Zn2MgWO6 (space group P2_1/c) was studied in DFT (r2SCAN) (remark: doubtful), where its electron effective mass m* equals 1.11 m_0.
Within r2SCAN+D3(BJ), SiCl4 (space group I-43m) (at 1 GPa) is found to have an electron effective mass m* of 0.82 m_0.
Within r2SCAN+D3(BJ), C14H24Sn2 (space group C2/m) (remark: doubtful) is found to have an electron effective mass m* of 2.30 m_0.
Bi2Te3O10 (space group C2/c) was studied in DFT-PBEsol, where its electron effective mass m* equals 2.89 m_0.
CuAgGa2S3Te (space group Cm) was studied in vdW-DF (remark: doubtful: the gap is so narrow that the bands may be inverted), where its electron effective mass m* equals 0.11 m_0.
Within hybrid DFT (HSE06), GeO2 (germanium dioxide) (space group P2_1/c) is found to have an electron effective mass m* of 0.51 m_0.
Within rVV10, C14H9I (space group Pnma) (at 6 GPa) is found to have an electron effective mass m* of 0.73 m_0.
Within DFT-PBEsol, Cu2InGaS4 (space group I-42m) (remark: doubtful: the gap is so narrow that the bands may be inverted) is found to have an electron effective mass m* of 0.07 m_0.
AgCuAl2S4 (space group I-42m) (at 10 GPa) was studied in DFT (r2SCAN) (remark: doubtful), where its electron effective mass m* equals 0.49 m_0.
Within rVV10, C6H2Cl2N2O (space group P2_12_12_1) is found to have an electron effective mass m* of 4.57 m_0.
Within mBJ, MoPF6 (space group R-3) is found to have an electron effective mass m* of 0.91 m_0.
Within DFT-PBEsol, BeTe (space group F-43m) (+1.6% biaxial strain in the (111) plane) is found to have an electron effective mass m* of 0.35 m_0.